Within r²SCAN+rVV10 on rescaled r²SCAN geometries, the V_Mo–He complex in cubic Mo3Si [#223] (He next to 2 Mo and 4 Si) (remark: not checked against measurements) is found to have a binding energy of interstitial He to the vacancy (positive if they attract, without zero-point energy) of 4.24 eV and a binding energy of interstitial He to the vacancy (positive if they attract, with zero-point energy from r2SCAN) of 4.25 eV.